Calculated properties

| Formula | System | Theory | Al(OH) center-of-mass kinetic energy along the surface normal at 6.62 fs [eV] | Al(OH) center-of-mass kinetic energy along the surface normal at 13.56 fs [eV] | Al(OH) center-of-mass kinetic energy along the surface normal at 23.37 fs [eV] | Al(OH) center-of-mass kinetic energy along the surface normal at 35.37 fs [eV] | Al(OH) center-of-mass kinetic energy along the surface normal at 54.87 fs [eV] | Al(OH) center-of-mass kinetic energy along the surface normal at 80.32 fs [eV] |
|---|---|---|---|---|---|---|---|---|
| hydroxylated α-Al2O3(0001), with 5.1 terminal OH and 5.1 bridging OH per nm² | recoil ejection of Al(OH) from the surface, recoil: 14.98 eV to whole Al(OH), direction: outward normal, Al-O bonds to surface: 3, depth of group's Al below highest atom: 2.31 Å, cell: 1.37 nm², temperature: 0 K, one trajectory | r2SCAN molecular dynamics | 13.07 | 9.35 | 5.01 | 2.25 | 1.15 | 0.70 |